Simulation summary

an isolated pair of neutral Be and Rb atoms, lowest electronic state found, relative to the separate atoms; scalar-relativistic PBE0 (remark: not checked against measurements); interaction energy (0.8 Å apart): 94.55 eV; interaction energy (0.9 Å apart): 64.32 eV; interaction energy (1 Å apart): 43.91 eV; interaction energy (1.1 Å apart): 30.13 eV; interaction energy (1.2 Å apart): 20.92 eV; interaction energy (1.3 Å apart): 14.72 eV